[DFT (PBEsol)] ZrSiO4 (I41/amd), Li substituting for Zr, 1 in 6: net spin moment of the cell = 2.999 μB, largest spin moment on one atom = 0.268 μB
[DFT (PBEsol)] monoclinic La2Zn3Ag5 (C2): energy of formation = -0.19 eV per atom
[r2SCAN meta-GGA] monoclinic Ga5Al7(100) slab (C2/m), 19.7 Å thick film: mean distance to the nearest neighbour = 2.806 Å, distance between the film's outermost nuclei = 17.98 Å, shortest distance between two atoms = 2.774 Å
[HSE06 hybrid DFT] trigonal TiMoCN (P-3m1): density of states within about 0.4 eV of the Fermi level = 0.388 states/eV per atom
[MVS] half-Heusler VRuSb(110) slab (F-43m), 6.3 Å thick film: work function = 4.40 eV
[GLLB-SC] triclinic Mg4As3P5 (P1) (remark: doubtful): hole mass (harmonic mean over directions) = 1.018 m_e
[HSE06 hybrid DFT] tetragonal ScPdGa5 (P4/mmm), neutral Pd vacancy defect (Vac_Pd), 28-atom host supercell: density of states within about 0.4 eV of the Fermi level = 0.279 states/eV per atom
[r2SCAN meta-GGA] rhombohedral TaMo6(0001) slab (R-3m), 6.4 Å thick film: density of states within about 0.2 eV of the Fermi level = 0.907 states/eV per atom
[r2SCAN+rVV10] tetragonal Al2SbBi(110) slab (I-42d), 13.3 Å thick film: ionization potential = 4.78 eV
[r2SCAN meta-GGA] orthorhombic OsGa2(001) slab (Fddd), 8.7 Å thick film: mean distance to the nearest neighbour = 2.558 Å, distance between the film's outermost nuclei = 6.749 Å, shortest distance between two atoms = 2.492 Å
[HSE03] tetragonal Cs2CaCl2I2(100) slab (I4/mmm), 13.5 Å thick film: calculated band gap = 4.44 eV
[r2SCAN meta-GGA] TaRhNi4 (F-43m): volume = 11.9 Å³ per atom
[DFT (PBEsol)] Mg3Pd2Ag3 (P-62m), (10-10) surface, 6.3 Å film: work function = 4.08 eV
[HSE06 hybrid DFT] La2Ti2O7 (lanthanum dititanate), thin film exposing the (110) face, with a thickness of about 12 Å, orientation given in the ordered crystal's own axes: ionization potential = 7.06 eV
[DFT (PBEsol)] tetragonal NaTlO2(101) slab (I41/amd), 4.3 Å thick film: electron affinity = 3.34 eV
[r2SCAN meta-GGA] monoclinic Ag5Cd (C2/m): lattice constant a = 5.054 Å, lattice constant b = 8.839 Å, lattice constant c = 5.046 Å, density = 10.16 g/cm³, mean distance to the nearest neighbour = 2.916 Å, mean distance from Cd to its 12 nearest neighbours = 2.931 Å
[HSE06 hybrid DFT] Ir2PdSi2 (P4/mbm): calculated band gap = 0.00 eV
[HSE06 hybrid DFT] L12 FePt3 (Pm-3m) (remark: not the ground state): density of states within about 0.4 eV of the Fermi level = 0.368 states/eV per atom, spin polarisation near the Fermi level = -16.14 %, largest spin moment on one atom = 3.865 μB [expt.: ordered moment = 3.3 μB (for Fe)]
[DFT-LDA] tetragonal WRh4Pt4(100) slab (I4/mmm), 8.2 Å thick film (remark: doubtful: it includes the strain energy of another functional's geometry): surface energy = 3.16 J/m²
[vdW-DF3-opt2] triclinic SbGaTe3 (P-1), neutral Ga on the Te site (Ga_Te) (site 3 of 3), 30-atom simulation cell, with respect to the elemental phases (remark: doubtful: it includes the strain energy of another functional's geometry): defect formation energy = 0.63 eV
[optB86b-vdW] tetragonal LaMnRuP2 (I-4m2), neutral interstitial P (P_i), 25-atom simulation cell, with respect to the elemental phases (remark: doubtful: it includes the strain energy of another functional's geometry): defect formation energy = 1.77 eV
[PET-MAD-S 1.6 (machine-learned potential)] BaCu4P2 (R-3m): elastic constant C44 = 24.32 GPa, Poisson's ratio (Hill average) = 0.367, longitudinal speed of sound in a polycrystal = 4.297 km/s, transverse speed of sound in a polycrystal = 1.969 km/s, elastic Debye temperature = 258.9 K
[DFT (PBEsol)] tetragonal Hf4Ru3Ir(100) slab (I4/mmm), 11.4 Å thick film: surface energy = 2.21 J/m²
[r2SCAN+D3(BJ)-ATM] 2H-vanadium(IV) selenide, two-dimensional (2D) nanosheet, 2 layers thick: cleavage energy = 0.33 J/m²
[PBEsol+DMFT] ScFe4P2 (P42/mnm), (001) surface, 7.0 Å film: calculated band gap = 0.00 eV
[HSE06 hybrid DFT] orthorhombic SrZnGa(100) slab (Imm2), 6.9 Å thick film: work function = 3.20 eV
[DFT (PBEsol)] Ni2MnIn (Fm-3m), (110) surface, 4.2 Å film: net moment = 1.14 μB per atom
[r2SCAN meta-GGA] lithium azide (LiN3) (C2/m), (010) face, 6.6 Å thick film: calculated smallest direct gap = 4.467 eV
[PET-OMat-S (machine-learned potential)] tetragonal HgSe (mercury(II) selenide) (P42/mnm), In replacing Hg (In_Hg), site fraction 1/16: substitution energy = -0.88 eV
[MS-B86bl] monoclinic SrMoO4 (strontium molybdate(VI)) (P21/c) (remark: doubtful: it includes the strain energy of another functional's geometry): energy of formation = -2.42 eV per atom [expt.: SrMoO4 (I41/a): formation enthalpy = -370 kcal/mol (298 K)]
[r2SCAN meta-GGA] tetragonal AgAlSe2 (silver aluminium diselenide) (P42/m), (101) face, 12.9 Å thick film: electron affinity = 3.32 eV
[r2SCAN meta-GGA] orthorhombic Mn6Co5Ge (Cmmm): calculated band gap = 0.00 eV